Simulation summary

Within HISS, the oxygen vacancy with 2 adjacent Hf replaced by 2 La near the interface between amorphous HfO$_{2}$ and amorphous In$_{2}$O$_{3}$ (in the amorphous HfO$_{2}$, 5.4 Å away from interface 1) (remark: one site in one model; shallow levels aren't counted) is found to have a stable defect charge at E$_{F}$ − E$_{V}$ = 0, with E$_{V}$ that of a-In$_{2}$O$_{3}$ of 2 e and a stable charge state at the CBM of amorphous In$_{2}$O$_{3}$ of 0.00 e.
Within HSE06//r²SCAN+rVV10, H-terminated Si(100)-(2×1), one H per dimer atom, with 5.1 HCl per nm² adsorbed (surface area of 1.18 nm² per cell) (remark: a rebuilt layer, which a real surface needn't reach; r2SCAN+rVV10 missed its lab check on level shifts) is found to have a vacuum level shift relative to the unmodified surface, referenced to the electrostatic potential deep in the slab of 0.61 eV.
An O atom (bonded to 4 In at 2.17 to 2.31 Å) in amorphous multicomponent oxide with In, Ga and Zn cations in a mole ratio of 4:1:1 (non-defective cell, melt-quench realization 2) was studied in HSE06 on r²SCAN geometries (remark: such values missed their lab check; a learned potential made the glass), where its electric quadrupole coupling constant C_Q of the O-17 nucleus equals -2.04 MHz.
Within r²SCAN+rVV10, the reaction Hf(OtBu)4 → Hf(OtBu)3* + OtBu* (Hf(OtBu)4 = tetrakis(tert-butoxo)hafnium) at a full inhibitor layer of aniline (bound by aniline → C6H6N* + ½ H2; 1.9 per nm²) on bare Ru(0001) (1.57 nm² cell) (remark: not checked against measurements) is found to have a TS energy relative to separated reactants of -0.66 eV, a surface reaction barrier starting from the adsorbed state of 0.66 eV, a shift of the transition-state energy by the inhibitor, inhibited less uninhibited surface, each at its best site of 1.78 eV and a ΔE$_{rxn}$ (separated reactants → adsorbed products) of -0.98 eV.
One He atom in p-OSG (SiCOH) with 2 CH3 per 3 Si (cell composition Si$_{27}$C$_{18}$O$_{45}$H$_{54}$) (at the bottleneck of one simulation cell, centered 2.95 Å from the nearest atom of the unperturbed glass, shortest guest–host contact He···H 2.96 Å) was studied in PBE0-D3(BJ) on r²SCAN+rVV10 geometries (remark: not checked against measurements; the glass is a bond-switching model), where its activation energy for permeation, from the gas phase to the top of the easiest path through the glass equals -0.02 eV and its migration energy E$_{m}$ (deepest site to the peak of the lowest-barrier path across the glass) equals 0.01 eV.
Within HSE06 on r²SCAN geometries, an O atom (bonded to 4 Zn; 2.60 Å from the defect) at interstitial H (charge +1; as a hydroxyl; nearest metals Zn at 2.3 Å, Ga at 2.4 Å, Zn at 2.4 Å, In at 2.6 Å and Zn at 2.7 Å) in amorphous InGaZnO4 (cooled at 3 K/ps) (remark: such values missed their lab check; a learned potential made the glass; the sign means little, as η is near 1) is found to have an electric quadrupole coupling constant C_Q of the O-17 nucleus of -1.53 MHz.
Within DD-r²SCAN, interstitial N in β-Si3N4 [P63/m] (net spin 1 μB at charge +2 and 0 μB at charge +1) (remark: such values missed their lab check) is found to have an effective mode energy in charge state +2, one-dimensional +2/+1 configuration coordinate of 41 meV, a lattice relaxation energy in charge state +1, starting from the relaxed structure of charge state +2 of 1.32 eV, a Huang–Rhys factor S for relaxation in charge state +1 from the geometry of charge state +2 of 21, an effective mode energy in charge state +1, one-dimensional +2/+1 configuration coordinate of 57 meV and a PL FWHM (0 K, electron capture, initial charge +2) of 0.46 eV.
trivalent Si center back-bonded to two N atoms and one O atom near the Si(001)/Si$_{4}$O$_{5}$N$_{2}$ interface (1.9 Å into the amorphous Si4O5N2 from interface 1, total charge 0, reaction: Si-H + HF → Si-F + H2) was studied in r2SCAN (remark: one path at one site in one model; not checked against measurements), where its E$_{a}$ (forward) equals 1.62 eV, its backward barrier equals 2.68 eV and its energy difference between final and initial states, E$_{f}$ − E$_{i}$ equals -1.06 eV.
hydroxylated wurtzite ZnO(0001) (5.6 bridging OH per nm²) with adsorbed InCl$_{3}$ (adsorbed without dissociation, 0.92/nm²) was studied in RPBE-D3//r²SCAN+rVV10 (remark: not checked against measurements; the slab has an unscreened polarization field; counts from the monomer, though the vapour can be largely dimers; a bond of the surface opens), where its energy of adsorption, negative when adsorption is favorable equals -3.48 eV.
Within DD-r²SCAN, a La vacancy defect neighboring F replacing O ($\mathrm{Vac_{La}}$–$\mathrm{F_{O}}$) in hexagonal lanthanum oxide [P$\bar{3}$m1] (most favourable atomic arrangement for each defect charge) (remark: not checked against measurements) is found to have a minimum eigenvalue of the elastic dipole tensor P(q = -4), electron chemical potential at the VBM (positive for a defect that expands the host) of 5.8 eV, a P$_{2}$ (principal elastic dipole components ordered P$_{1}$ ≤ P$_{2}$ ≤ P$_{3}$, positive = expansive), q = -4, E$_{F}$ = E$_{VBM}$ of 14.8 eV and a largest principal elastic dipole component, q = -4, Fermi level referenced to and set at the VBM (positive sign for lattice dilation) of 16.0 eV.
Within PBEsol on r²SCAN+rVV10 geometries, tetragonal PbTiO$_{3}$:F (F_O at a head-to-tail 90° DW, wall plane (101)) (q = +1, defect site (0, 0.5, 0.5) in the nonpolar parent cell, 89 Å² of wall per defect) (remark: not checked against measurements; the periodic cell distorts the wall's potential step; uncorrected for its images' field, which can attract the wall; a lower bound) is found to have a largest overall uphill energy for the domain wall to get past the defect, easier of the two directions of 0.076 eV and an overall energy barrier for the domain wall to pass the defect, harder direction of 0.107 eV.
Within HSE06 on r²SCAN+rVV10 geometries, an isolated slab with 8 metal-atom layers built from bulk Fm-3m HfO$_{2}$ in the (100) orientation (pristine surface, fixed symmetry) (remark: not checked against measurements) is found to have a parent bulk phase energy with the monoclinic (P21/c) bulk set to zero of 237.2 meV per cation.